Relaxed structures from a DFT study of these cases:
- N on Si's site with added H near the interface of SiO2 on Si(001) (model 2)
- N on Si's site near the interface of SiO2 on Si(001) (model 2)

They can include metastable forms and reference structures, such as a clean host or a free molecule. Learned potentials proposed many of the starting structures, and made any amorphous part.

A periodic cell (H6NO84Si166, charge +1), relaxed in HSE06:
257
Lattice="12.1738 0 0 0 12.1738 0 0.0833 -0.0539 29.9199" pbc="T T T"
H 12.079 8.161 0.09
Si 9.024 6.935 0.241
Si 7.009 10.735 0.571
Si 4.085 5.245 0.692
O 7.813 7.914 0.712
Si 0.906 0.397 0.854
O 8.571 5.561 0.963
Si 10.028 2.999 1.123
O 3.871 6.791 1.11
Si 11.122 7.745 1.127
H 3.498 1.212 1.187
Si 12.162 4.093 1.246
O 2.015 11.423 1.208
Si 4.888 1.73 1.266
Si 10.881 11.633 1.309
O 2.96 9.092 1.933
Si 7.294 8.836 1.977
Si 6.119 0.021 2.262
Si 1.102 2.332 2.318
Si 8.706 4.58 2.263
Si 4.714 3.743 2.389
Si 9.878 1.143 2.52
Si 12.021 6.061 2.494
Si 3.52 7.644 2.451
Si 10.975 9.643 2.512
Si 2.486 10.552 2.503
Si 5.563 8.003 3.543
Si 6.707 4.259 3.56
Si 7.883 0.659 3.687
Si 2.93 2.994 3.697
Si 1.769 6.665 3.729
Si 9.012 9.174 3.658
Si 4.324 11.467 3.679
Si 10.242 5.452 3.843
Si 11.618 1.801 3.89
Si 0.617 10.213 3.88
Si 6.107 6.12 4.906
Si 3.647 1.159 5.007
Si 7.239 2.482 5.044
Si 8.464 10.981 5.043
Si 2.363 4.824 5.069
Si 9.628 7.335 5.081
Si 4.896 9.669 5.088
Si 10.931 3.641 5.159
Si 1.204 8.41 5.205
Si 0.028 12.112 5.163
Si 4.271 5.477 6.314
Si 5.401 1.863 6.43
Si 9.078 3.017 6.431
Si 7.826 6.7 6.412
Si 6.672 10.364 6.429
Si 10.316 11.514 6.416
Si 1.88 0.564 6.457
Si 0.573 4.245 6.48
Si 11.502 7.856 6.473
Si 3.059 9.02 6.499
Si 6.062 0.026 7.753
Si 9.713 1.171 7.752
Si 1.224 2.415 7.801
Si 4.761 3.723 7.814
Si 8.464 4.862 7.751
Si 7.258 8.531 7.771
Si 10.931 9.703 7.793
Si 2.466 10.904 7.794
Si 12.14 6.037 7.852
Si 3.624 7.153 7.852
Si 7.904 0.578 9.103
Si 11.567 1.717 9.095
Si 6.663 4.242 9.118
Si 10.286 5.423 9.134
Si 5.428 7.961 9.13
Si 9.093 9.106 9.125
Si 0.642 10.224 9.12
Si 4.242 11.666 9.125
Si 2.851 3.318 9.27
Si 1.838 6.342 9.287
N 2.127 4.753 10.217
Si 10.996 3.578 10.415
Si 6.149 6.14 10.421
Si 3.613 1.349 10.493
Si 7.317 2.4 10.451
Si 9.736 7.297 10.468
Si 1.263 8.374 10.503
Si 4.851 9.824 10.48
Si 8.531 10.946 10.477
Si 0.047 12.071 10.492
Si 0.828 4.308 11.459
Si 5.506 1.789 11.828
Si 9.168 2.96 11.783
Si 11.55 7.936 11.84
Si 3.04 9.199 11.832
Si 6.699 10.382 11.82
Si 10.378 11.495 11.848
Si 1.869 0.558 11.857
Si 7.943 6.737 11.876
Si 4.576 5.589 12.011
Si 1.31 2.521 12.99
Si 0.065 6.028 12.969
Si 8.549 4.812 13.062
Si 9.744 1.14 13.176
Si 4.948 3.608 13.184
Si 3.69 7.404 13.158
Si 7.376 8.627 13.196
Si 6.049 12.134 13.245
Si 11 9.726 13.299
Si 2.442 10.946 13.327
Si 11.65 1.863 14.346
Si 1.812 6.728 14.343
Si 10.376 5.41 14.358
Si 3.085 3.046 14.455
Si 6.805 4.265 14.509
Si 5.572 7.975 14.504
Si 7.904 0.517 14.562
Si 9.164 9.179 14.68
Si 0.617 10.359 14.736
Si 4.282 11.499 14.723
Si 2.584 4.989 15.65
Si 11.007 3.609 15.728
Si 7.428 2.425 15.826
Si 6.41 6.2 15.776
Si 9.472 7.104 15.78
Si 12.191 0.198 15.928
Si 3.675 1.29 15.915
Si 1.176 8.35 15.93
Si 4.875 9.579 16.106
Si 8.514 10.994 16.133
O 7.949 6.616 16.341
Si 0.648 4.483 16.904
Si 4.269 6.038 16.98
Si 9.382 2.622 17.145
Si 11.514 7.278 17.081
Si 10.148 0.297 17.182
Si 5.575 1.99 17.153
Si 1.809 0.934 17.306
Si 3.227 8.208 17.256
O 12.159 5.851 17.539
Si 6.769 9.973 17.526
O 5.347 3.353 18.004
O 5.987 0.847 18.214
H 2.17 11.964 18.179
Si 1.491 3.021 18.482
O 11.337 8.055 18.479
O 9.152 3.389 18.596
Si 4.308 4.41 18.651
O 2.991 8.473 18.858
O 2.933 3.615 18.971
Si 6.02 11.62 19.003
O 9.981 10.173 19.095
Si 7.301 8.415 19.347
Si 10.538 11.668 19.347
O 8.853 7.885 19.405
O 6.28 7.146 19.487
Si 10.276 8.653 19.513
O 4.546 11.367 19.623
O 0.524 2.984 19.773
O 12.096 11.718 19.82
O 4.917 4.943 20.042
Si 8.928 3.223 20.203
O 7.081 11.718 20.221
O 7.923 1.989 20.448
Si 2.943 8.299 20.475
O 9.666 0.073 20.578
Si 5.407 6.364 20.63
H 7.077 9.243 20.551
O 2.346 0.018 20.794
O 10.347 2.893 20.886
O 1.454 7.876 20.931
O 11.01 8.668 20.936
Si 8.15 0.482 20.978
O 8.269 4.496 20.96
O 4.088 7.251 20.963
Si 3.662 11.253 20.969
Si 11.924 2.784 21.17
O 3.239 9.716 21.163
Si 0.768 12.123 21.158
O 0.203 1.344 21.731
Si 12.21 7.912 21.716
O 11.702 6.389 21.832
O 6.333 5.985 21.907
O 4.545 11.669 22.242
O 0.114 3.874 22.282
Si 7.359 4.776 22.29
O 0.619 11.01 22.286
H 7.985 0.358 22.427
O 6.598 3.407 22.726
Si 11.996 5.294 22.968
O 0.131 8.655 23.157
O 8.254 5.203 23.573
Si 12.219 10.225 23.557
O 4.989 1.552 23.712
O 1.135 5.78 23.746
Si 4.607 -0.008 23.774
O 10.705 10.74 23.812
O 10.803 5.29 24.036
Si 6.111 2.638 24.07
O 3.161 11.924 24.451
Si 9.412 4.787 24.634
O 5.721 11.386 24.628
O 7.326 1.869 24.829
O 9.543 3.178 24.778
O 8.203 10.618 24.802
O 0.973 10.511 24.854
O 5.453 3.735 25.042
O 3.214 5.222 25.044
O 5.592 6.343 24.967
O 6.313 8.867 24.983
Si 9.719 11.091 25.045
O 9.643 0.533 25.237
Si 1.631 5.399 25.22
Si 6.721 10.378 25.371
Si 8.819 1.911 25.463
Si 4.727 5.084 25.498
Si 2.38 10.99 25.505
O 0.957 3.975 25.644
Si 6.019 7.587 25.903
O 3.288 9.716 25.909
O 9.165 5.469 26.085
O 1.25 6.612 26.225
O 10.303 10.19 26.25
O 2.885 2.443 26.582
Si 1.357 2.908 26.802
O 7.335 7.228 26.766
O 0.425 1.56 26.872
O 4.813 7.89 26.931
O 2.118 11.763 26.895
O 8.738 2.195 27.05
O 6.649 10.539 27.001
O 4.734 5.123 27.114
H 3.6 2.632 27.194
Si 8.247 6.013 27.302
Si 3.704 8.988 27.3
O 11.996 8.502 27.525
Si 1.065 7.429 27.61
Si 11.111 9.874 27.599
Si 0.882 0.227 27.704
O 7.29 4.791 27.793
O 2.4 8.291 27.946
O 11.991 11.204 27.89
O 5.406 2.897 28.127
O 1.137 3.696 28.179
Si 5.754 4.487 28.172
O 5.469 0.271 28.311
O 4.407 10.024 28.342
Si 5.811 10.849 28.379
O 9.272 0.146 28.55
Si 8.847 1.706 28.568
O 9.113 6.579 28.556
O 0.89 6.283 28.76
O 9.989 9.785 28.79
Si 5.835 1.649 29.079
O 1.254 0.717 29.207
O 7.427 1.788 29.329
Si 1.279 4.796 29.327
O 9.833 2.643 29.438
O 5.452 5.115 29.62
Si 9.377 11.081 29.621
O 2.836 4.74 29.815

A periodic cell (H6NO84Si166, net moment 1 μB), relaxed in HSE06:
257
Lattice="12.1738 0 0 0 12.1738 0 0.0833 -0.0539 29.9199" pbc="T T T"
H 12.059 8.155 0.087
Si 9.015 6.928 0.246
Si 7.007 10.731 0.579
Si 4.08 5.238 0.697
O 7.801 7.905 0.713
Si 0.902 0.396 0.861
O 8.559 5.549 0.956
Si 10.022 2.995 1.127
O 3.86 6.784 1.11
Si 11.111 7.738 1.132
H 3.493 1.209 1.174
O 2.011 11.42 1.206
Si 4.884 1.725 1.269
Si 12.156 4.089 1.254
Si 10.877 11.628 1.313
O 2.955 9.089 1.927
Si 7.283 8.829 1.981
Si 6.111 0.016 2.27
Si 1.096 2.328 2.325
Si 8.697 4.576 2.264
Si 4.709 3.737 2.393
Si 9.869 1.137 2.521
Si 12.015 6.058 2.499
Si 3.512 7.641 2.453
Si 10.964 9.637 2.513
Si 2.48 10.547 2.504
Si 5.553 7.999 3.547
Si 6.701 4.256 3.566
Si 7.876 0.657 3.695
Si 2.925 2.99 3.703
Si 1.763 6.663 3.733
Si 8.999 9.173 3.657
Si 4.316 11.461 3.686
Si 10.231 5.451 3.843
Si 11.608 1.796 3.892
Si 0.609 10.204 3.877
Si 6.098 6.117 4.912
Si 3.642 1.155 5.013
Si 8.454 10.977 5.049
Si 7.229 2.48 5.053
Si 2.355 4.822 5.073
Si 9.611 7.335 5.077
Si 4.888 9.664 5.096
Si 10.919 3.637 5.158
Si 1.197 8.408 5.211
Si 0.017 12.101 5.157
Si 4.263 5.474 6.321
Si 1.867 0.547 6.449
Si 5.391 1.866 6.443
Si 9.07 3.019 6.439
Si 7.818 6.699 6.419
Si 6.666 10.359 6.438
Si 10.309 11.511 6.42
Si 0.561 4.241 6.477
Si 11.482 7.858 6.463
Si 3.054 9.011 6.511
Si 6.055 0.024 7.76
Si 9.702 1.167 7.756
Si 1.208 2.395 7.782
Si 4.748 3.725 7.83
Si 8.449 4.861 7.762
Si 12.115 6.041 7.833
Si 7.249 8.527 7.783
Si 10.928 9.701 7.797
Si 2.464 10.901 7.8
Si 3.619 7.144 7.867
Si 7.895 0.582 9.111
Si 11.557 1.715 9.096
Si 6.646 4.268 9.137
Si 10.277 5.426 9.137
Si 5.433 7.937 9.15
Si 9.093 9.102 9.131
Si 0.644 10.214 9.128
Si 4.238 11.666 9.138
Si 2.811 3.308 9.25
Si 1.804 6.326 9.265
N 1.984 4.706 10.107
Si 10.962 3.569 10.418
Si 3.606 1.36 10.495
Si 7.291 2.404 10.453
Si 6.15 6.144 10.481
Si 9.755 7.304 10.48
Si 1.286 8.364 10.506
Si 4.852 9.816 10.483
Si 8.529 10.946 10.48
Si 0.046 12.068 10.492
Si 0.794 4.298 11.433
Si 5.488 1.813 11.849
Si 9.14 2.962 11.785
Si 11.572 7.94 11.835
Si 6.7 10.382 11.826
Si 10.379 11.497 11.848
Si 1.869 0.557 11.857
Si 4.435 5.54 11.899
Si 7.957 6.745 11.857
Si 3.061 9.171 11.851
Si 1.321 2.531 12.979
Si 0.083 6.029 12.962
Si 8.548 4.823 13.065
Si 9.747 1.146 13.173
Si 4.969 3.668 13.174
Si 3.752 7.367 13.152
Si 7.383 8.624 13.199
Si 6.053 12.144 13.24
Si 11.013 9.728 13.296
Si 2.457 10.94 13.32
Si 11.661 1.872 14.335
Si 10.386 5.414 14.347
Si 1.843 6.743 14.318
Si 3.112 3.057 14.431
Si 6.807 4.26 14.517
Si 5.575 7.988 14.515
Si 7.908 0.527 14.563
Si 9.173 9.182 14.671
Si 0.633 10.362 14.73
Si 4.293 11.505 14.723
Si 2.589 4.994 15.632
Si 11.019 3.617 15.722
Si 7.446 2.435 15.837
Si 6.426 6.208 15.769
Si 9.485 7.107 15.773
Si 12.209 0.206 15.915
Si 3.688 1.306 15.9
Si 1.191 8.35 15.916
Si 4.897 9.591 16.11
Si 8.53 11.001 16.125
O 7.966 6.625 16.346
Si 0.661 4.495 16.891
Si 4.278 6.045 16.964
Si 9.401 2.622 17.142
Si 11.529 7.285 17.069
Si 10.17 0.302 17.171
Si 5.584 1.996 17.152
Si 3.241 8.216 17.246
Si 1.825 0.948 17.293
O 12.169 5.858 17.539
Si 6.784 9.993 17.527
O 5.35 3.359 18.003
O 5.973 0.861 18.236
H 2.179 11.982 18.176
Si 1.5 3.033 18.469
O 11.351 8.063 18.473
O 9.179 3.39 18.602
Si 4.311 4.423 18.637
O 2.996 8.473 18.855
O 2.937 3.629 18.976
Si 6.034 11.627 19.008
O 9.99 10.178 19.1
Si 7.314 8.431 19.34
Si 10.553 11.675 19.331
O 8.864 7.89 19.403
O 6.292 7.161 19.491
Si 10.288 8.657 19.503
O 4.564 11.35 19.636
O 0.53 2.991 19.765
O 12.11 11.716 19.821
O 4.927 4.952 20.033
Si 8.946 3.231 20.202
O 7.086 11.735 20.237
O 7.938 2.002 20.458
Si 2.948 8.296 20.466
O 9.683 0.088 20.564
Si 5.416 6.371 20.622
H 7.096 9.252 20.551
O 2.36 0.019 20.8
O 10.36 2.908 20.904
O 1.462 7.862 20.931
O 11.02 8.669 20.93
Si 8.17 0.491 20.976
O 8.28 4.503 20.961
O 4.097 7.256 20.964
Si 3.67 11.244 20.97
Si 11.94 2.792 21.163
O 3.228 9.713 21.167
Si 0.779 12.129 21.153
O 0.218 1.351 21.726
Si 12.217 7.912 21.71
O 11.7 6.392 21.838
O 6.337 5.986 21.906
O 0.136 3.878 22.281
Si 7.363 4.778 22.284
O 0.624 11.023 22.291
O 4.547 11.653 22.253
H 8.024 0.366 22.427
O 6.602 3.408 22.724
Si 12.001 5.294 22.968
O 0.139 8.66 23.151
O 8.254 5.2 23.575
Si 12.224 10.228 23.553
O 4.993 1.548 23.708
Si 4.61 -0.011 23.778
O 1.133 5.787 23.755
O 10.707 10.737 23.812
O 10.805 5.28 24.035
Si 6.114 2.638 24.064
O 3.165 11.928 24.461
Si 9.412 4.783 24.633
O 5.722 11.388 24.64
O 7.326 1.869 24.829
O 9.543 3.174 24.781
O 8.204 10.613 24.804
O 0.974 10.513 24.855
O 5.452 3.732 25.037
O 3.213 5.218 25.044
O 5.589 6.342 24.967
O 6.311 8.866 24.986
Si 9.72 11.086 25.045
O 9.642 0.528 25.238
Si 1.631 5.397 25.224
Si 6.722 10.376 25.377
Si 8.818 1.907 25.465
Si 4.727 5.08 25.497
Si 2.38 10.991 25.509
O 0.96 3.972 25.646
Si 6.016 7.585 25.904
O 3.287 9.716 25.913
O 9.163 5.466 26.085
O 1.253 6.609 26.233
O 10.305 10.185 26.249
O 2.884 2.447 26.602
Si 1.353 2.908 26.81
O 7.332 7.223 26.765
O 0.425 1.558 26.873
O 4.81 7.887 26.932
O 2.117 11.761 26.9
O 6.653 10.533 27.006
O 8.738 2.19 27.051
O 4.734 5.119 27.112
H 3.594 2.628 27.223
Si 8.245 6.008 27.303
Si 3.704 8.988 27.304
O 11.996 8.5 27.527
Si 1.066 7.427 27.618
Si 11.109 9.872 27.602
Si 0.88 0.225 27.709
O 7.286 4.787 27.791
O 11.989 11.202 27.888
O 2.399 8.292 27.95
O 5.403 2.893 28.13
O 1.121 3.699 28.183
Si 5.75 4.483 28.175
O 5.472 0.269 28.309
O 4.409 10.023 28.343
Si 5.815 10.847 28.386
O 9.268 0.142 28.551
Si 8.845 1.702 28.571
O 9.108 6.576 28.556
O 0.891 6.282 28.767
O 9.984 9.783 28.788
Si 5.832 1.646 29.084
O 1.249 0.716 29.21
O 7.425 1.789 29.329
Si 1.273 4.792 29.337
O 9.832 2.641 29.438
O 5.446 5.114 29.62
Si 9.374 11.078 29.626
O 2.835 4.73 29.81

A periodic cell (H6NO84Si166, charge -1), relaxed in HSE06:
257
Lattice="12.1738 0 0 0 12.1738 0 0.0833 -0.0539 29.9199" pbc="T T T"
H 12.041 8.147 0.085
Si 9.007 6.92 0.253
Si 7.005 10.728 0.587
Si 4.077 5.233 0.705
O 7.792 7.897 0.716
Si 0.899 0.394 0.87
O 8.55 5.537 0.951
Si 10.018 2.991 1.135
O 3.853 6.779 1.113
Si 11.102 7.732 1.139
H 3.492 1.206 1.169
O 2.008 11.416 1.208
Si 4.882 1.721 1.276
Si 12.152 4.085 1.265
Si 10.873 11.623 1.32
O 2.952 9.086 1.926
Si 7.275 8.822 1.988
Si 6.106 0.011 2.28
Si 1.093 2.324 2.335
Si 8.691 4.573 2.27
Si 4.706 3.733 2.401
Si 9.862 1.132 2.526
Si 12.011 6.056 2.508
Si 3.506 7.638 2.459
Si 10.957 9.631 2.519
Si 2.476 10.543 2.51
Si 6.697 4.255 3.576
Si 5.546 7.995 3.556
Si 7.87 0.655 3.706
Si 2.922 2.987 3.714
Si 1.759 6.662 3.743
Si 8.989 9.172 3.661
Si 4.309 11.457 3.697
Si 10.222 5.449 3.847
Si 11.6 1.793 3.899
Si 0.605 10.196 3.88
Si 6.09 6.115 4.925
Si 3.639 1.153 5.025
Si 7.222 2.478 5.065
Si 2.35 4.819 5.083
Si 9.598 7.334 5.079
Si 4.882 9.659 5.108
Si 8.446 10.973 5.059
Si 10.91 3.636 5.163
Si 1.194 8.405 5.223
Si 12.183 12.092 5.157
Si 4.256 5.471 6.335
Si 1.857 0.536 6.449
Si 9.062 3.022 6.45
Si 7.811 6.698 6.429
Si 10.303 11.508 6.428
Si 5.384 1.871 6.46
Si 0.552 4.237 6.482
Si 11.468 7.856 6.462
Si 3.053 9 6.53
Si 6.66 10.354 6.451
Si 6.049 0.022 7.769
Si 9.695 1.165 7.762
Si 1.202 2.383 7.776
Si 8.435 4.861 7.778
Si 12.103 6.044 7.829
Si 7.242 8.522 7.8
Si 10.928 9.698 7.804
Si 2.465 10.899 7.808
Si 4.741 3.73 7.854
Si 3.618 7.136 7.893
Si 7.888 0.585 9.12
Si 11.552 1.714 9.098
Si 10.271 5.425 9.139
Si 9.094 9.1 9.137
Si 0.648 10.206 9.138
Si 2.787 3.306 9.246
Si 6.633 4.295 9.167
Si 5.443 7.911 9.18
Si 4.235 11.668 9.152
Si 1.786 6.314 9.262
N 1.814 4.649 9.988
Si 10.935 3.56 10.424
Si 3.603 1.372 10.499
Si 7.268 2.408 10.456
Si 9.761 7.304 10.487
Si 1.304 8.354 10.512
Si 4.851 9.809 10.487
Si 8.528 10.947 10.484
Si 0.047 12.067 10.492
Si 6.112 6.133 10.563
Si 0.764 4.287 11.414
Si 4.222 5.47 11.715
Si 9.116 2.962 11.786
Si 11.585 7.938 11.832
Si 6.699 10.385 11.83
Si 10.381 11.499 11.85
Si 1.872 0.555 11.858
Si 5.471 1.846 11.87
Si 7.96 6.751 11.853
Si 3.082 9.139 11.872
Si 1.335 2.541 12.969
Si 0.104 6.027 12.956
Si 4.972 3.764 13.124
Si 8.553 4.833 13.069
Si 3.815 7.293 13.104
Si 6.055 -0.014 13.234
Si 9.751 1.153 13.171
Si 7.392 8.627 13.202
Si 11.025 9.729 13.293
Si 2.472 10.932 13.312
Si 11.673 1.882 14.326
Si 10.402 5.419 14.338
Si 1.884 6.754 14.286
Si 3.147 3.074 14.399
Si 6.801 4.268 14.508
Si 5.578 7.982 14.508
Si 7.912 0.535 14.562
Si 9.184 9.187 14.666
Si 0.648 10.365 14.723
Si 4.302 11.51 14.72
Si 2.595 4.997 15.613
Si 11.03 3.624 15.718
Si 7.453 2.449 15.831
Si 6.447 6.215 15.763
Si 9.5 7.111 15.765
Si 0.049 0.213 15.904
Si 3.701 1.323 15.881
Si 1.212 8.346 15.895
Si 4.91 9.591 16.099
Si 8.542 11.008 16.118
O 7.986 6.633 16.353
Si 0.673 4.507 16.881
Si 4.288 6.046 16.946
Si 5.592 2.002 17.144
Si 9.409 2.627 17.134
Si 11.548 7.293 17.052
Si 10.182 0.31 17.159
Si 3.254 8.216 17.232
Si 1.84 0.965 17.276
O 12.18 5.866 17.54
Si 6.793 9.999 17.519
O 5.354 3.357 18.01
O 5.976 0.865 18.234
H 2.193 12.005 18.169
Si 1.51 3.046 18.456
O 11.37 8.08 18.456
O 9.189 3.393 18.602
Si 4.316 4.432 18.625
O 3.004 8.473 18.849
O 2.941 3.643 18.982
Si 6.045 11.631 19
O 9.996 10.186 19.105
Si 7.33 8.439 19.326
Si 10.564 11.683 19.317
O 8.881 7.892 19.392
O 6.311 7.168 19.494
Si 10.302 8.662 19.486
O 4.577 11.352 19.64
O 0.539 2.998 19.76
O 12.119 11.719 19.82
O 4.936 4.96 20.026
Si 8.955 3.236 20.198
O 7.093 11.743 20.238
O 7.946 2.01 20.466
Si 2.958 8.297 20.455
H 7.122 9.255 20.545
O 9.695 0.101 20.554
Si 5.427 6.376 20.613
O 2.369 0.023 20.806
O 10.368 2.92 20.908
O 1.475 7.856 20.931
O 11.033 8.668 20.918
Si 8.182 0.496 20.969
O 8.288 4.507 20.962
O 4.11 7.264 20.962
Si 3.677 11.243 20.966
Si 0.786 -0.038 21.148
Si 11.95 2.8 21.154
O 3.228 9.715 21.162
O 0.227 1.359 21.722
Si 12.227 7.913 21.7
O 11.705 6.396 21.841
O 6.34 5.987 21.905
O 0.147 3.882 22.28
Si 7.365 4.779 22.279
O 0.626 11.036 22.293
O 4.548 11.645 22.259
H 8.043 0.365 22.422
O 6.604 3.409 22.724
Si 12.003 5.295 22.967
O 0.146 8.665 23.142
Si 12.227 10.231 23.547
O 8.252 5.197 23.578
O 4.997 1.546 23.709
Si 4.613 -0.014 23.779
O 1.129 5.789 23.763
O 10.709 10.735 23.813
O 10.804 5.277 24.033
Si 6.117 2.638 24.062
O 3.169 11.93 24.468
Si 9.412 4.781 24.633
O 5.725 11.387 24.645
O 7.327 1.871 24.832
O 9.546 3.172 24.785
O 8.206 10.608 24.809
O 0.976 10.514 24.853
O 5.45 3.731 25.035
O 3.21 5.213 25.048
O 5.582 6.342 24.968
O 6.309 8.865 24.99
Si 9.722 11.083 25.046
O 9.641 0.525 25.238
Si 1.628 5.396 25.23
Si 6.723 10.374 25.383
Si 8.82 1.905 25.468
Si 4.725 5.077 25.499
Si 2.379 10.992 25.511
O 0.957 3.97 25.652
Si 6.013 7.582 25.906
O 3.285 9.716 25.916
O 9.162 5.463 26.086
O 1.254 6.607 26.24
O 10.308 10.181 26.249
O 2.882 2.452 26.612
Si 1.35 2.909 26.818
O 7.33 7.218 26.763
O 0.424 1.557 26.878
O 4.808 7.887 26.934
O 2.115 11.761 26.902
O 6.653 10.53 27.011
O 8.742 2.187 27.053
O 4.732 5.116 27.113
H 3.59 2.632 27.236
Si 8.242 6.004 27.306
Si 3.703 8.989 27.308
O 11.996 8.498 27.529
Si 1.065 7.425 27.626
Si 11.107 9.87 27.605
Si 0.879 0.224 27.716
O 7.281 4.782 27.79
O 11.988 11.199 27.888
O 2.399 8.293 27.954
O 5.397 2.89 28.134
O 1.113 3.7 28.188
Si 5.746 4.48 28.18
O 5.474 0.268 28.309
O 4.41 10.024 28.344
Si 5.819 10.846 28.395
O 9.265 0.14 28.555
Si 8.845 1.701 28.576
O 9.102 6.573 28.559
O 0.891 6.28 28.773
O 9.98 9.783 28.786
Si 5.829 1.643 29.092
O 1.247 0.712 29.215
O 7.423 1.792 29.327
Si 1.27 4.789 29.349
O 9.831 2.64 29.441
O 5.441 5.115 29.622
Si 9.371 11.076 29.633
O 2.835 4.726 29.808
